{"compound": "MnAu2I4", "space_group": "No. 121", "method": "r2SCAN+U+rVV10 shifted to the HSE06 gap", "refractive index at long wavelengths": 2.35, "electronic permittivity": 5.50, "refractive index at 589 nm": 2.58, "birefringence at long wavelengths": 0.039, "birefringence at 589 nm": 0.101, "onset of direct absorption at 1 per μm [eV]": 2.23}